Simulation summary

Task: estimate the SevenNet-l3i5 (machine-learned potential) result for ordered Ta₀.₅Nb₀.₅ (Pm3̄m, cubic).
Answer: atomic volume 18 Å3/atom

Q: What does PET-OMat-S (machine-learned potential) give for a substitutional N impurity at the C site in HfNbC₂ (P3m1, trigonal) (1 in 18)?
A: The substitution energy is -1.7 eV.

Q: What does r2SCAN meta-GGA give for the (110) surface of Mn (Fm-3m) (13.5 Å film) (remark: doubtful)?
A: The E_vac − E_F is 4.4 eV.
Experimentally, Mn (I-43m) has a work function of 4.1 eV (photoelectric).

Q: What does DFT-LDA give for the (101̄0) surface of wurtzite magnesium sulphide (10.5 Å film)?
A: The electron affinity χ is 3.4 eV.

Task: estimate the DFT (PBE) result for Sc substituting for Zr in Hf3ZrC4 (Pmmm) (1 in 4).
Answer: substitution energy 0.9 eV

Task: estimate the DFT (PBE) result for a substitutional C impurity at the N site (site 5 of 6) in YSc₃Al₂N₆ (P3m1, trigonal) (5.56% C).
Answer: computed occupied-unoccupied gap 0.000 eV

Task: estimate the DFT (PBEsol) result for the (11-20) surface of RhCo (R-3m) (5.2 Å film).
Answer: E_vac − E_F 4.6 eV

Task: estimate the r2SCAN meta-GGA result for Ge₃Sb₂S₃Te₃ (Cm, monoclinic).
Answer: crystal density 4.990 g/cm³, mean distance to the closest neighbouring atom 2.557 Å, a-axis lattice constant 13.03 Å, b-axis length 5.889 Å, unit-cell parameter c 8.902 Å and conventional unit cell angle β 113.6 °